Computed values

Q: What does r2SCAN+rVV10 give for a surface Co atom (bonded to 9 Co, and to B and Cl of the adsorbate; 0.1 Å above the adsorbate-free surface's top heavy atom; one of 3 alike) beside the adsorbed product of the step BCl3 → BCl2* + Cl* on clean Co(0001) (surface coverage 1.19 nm⁻²) (remark: the product may have lower forms)?
A: The smallest bond length d(Co–Co) is 2.44 angstrom, the longest Co–Co bond length is 2.52 angstrom, the cobalt–boron bond distance to the adsorbate is 2.07 angstrom and the cobalt–chlorine bond distance to the adsorbate is 2.55 angstrom.